the study of adsorption in HSE06 (starting from r2SCAN's structures) predicts that bixbyite indium oxide(111) surface (slab: large) has an adsorption energy of NH3 by HSE06 of -0.83 eV.

the study of adsorption in HSE06 (starting from r2SCAN's structures) predicts that the (100) surface of FeGaO3 [C2/m] (slab: large) has an adsorption energy of NH3 by HSE06 of -0.64 eV.

the study of adsorption in HSE06 (starting from r2SCAN's structures) predicts that monoclinic tungsten trioxide(001) surface [No. 14] has an adsorption energy of NH3 by HSE06 of -1.15 eV.

the study of adsorption in HSE06 (starting from r2SCAN's structures) gives the (100) surface of BeAlVO4 [Pnma] an adsorption energy of NH3 by HSE06 of -1.20 eV.

the study of adsorption in HSE06 (starting from r2SCAN's structures) predicts that iron(III) tantalate(010) surface [No. 13] (slab: large) has an adsorption energy of NH3 by HSE06 of -1.01 eV.

the study of adsorption in HSE06 (starting from r2SCAN's structures) predicts that NiMn7O16(201) surface [No. 10] has an adsorption energy of NH3 by HSE06 of -1.39 eV.

the study of adsorption in HSE06 (starting from r2SCAN's structures) predicts that rutile titanium dioxide(100) surface has an adsorption energy of NH3 by HSE06 of -1.03 eV.

the study of adsorption in HSE06 (starting from r2SCAN's structures) gives the (110) surface of AgScHfSe2S2 [P4122] (slab: large) an adsorption energy of NH3 by HSE06 of -1.15 eV.